| Compound | Symmetry | System | Method | Atomic volume [Å3/atom] |
|---|---|---|---|---|
| Al4YSr | F-43m | +1% (110) biaxial strain | DFT (PBEsol) | 21.5 |